- LaNiAl₄Ge₂ in R3̄m: r²SCAN lattice constant a 4.123 Å, lattice constant c 31.77 Å, density 4.801 g/cm³, mean distance to the nearest neighbour 2.539 Å